crystal & space group & case & theory & remark & result \\
\hline
cubic MnGa & Pm$\bar{3}$m, cubic & - & DFT-PBE & not the ground state & electronic DOS in a window of about ±0.4 eV centered on the Fermi energy 1.154 states/eV per atom; largest local spin magnetic moment μ$_{spin}$ 3.086 Bohr magnetons \\
orthorhombic SrCa$_3$Si$_8$ & C222, orthorhombic & - & r2SCAN+D4 & doubtful & electronic DOS in a window of about ±0.4 eV centered on the Fermi energy 0.256 states/eV per atom \\
Ti7CN6 & R-3m & -3.6% uniaxial strain along [1-100], other dimensions held & DFT-r2SCAN & - & electronic DOS in a window of about ±0.4 eV centered on the Fermi energy 0.361 states/eV per atom; E(ε) − E(0) 23.13 meV/atom; uniaxial stress (tension positive) -22.28 GPa \\
LaSb2 & Cmce & -2.4% biaxial strain in the (001) plane & DFT-PBE & doubtful & electronic DOS in a window of about ±0.4 eV centered on the Fermi energy 0.326 states/eV per atom \\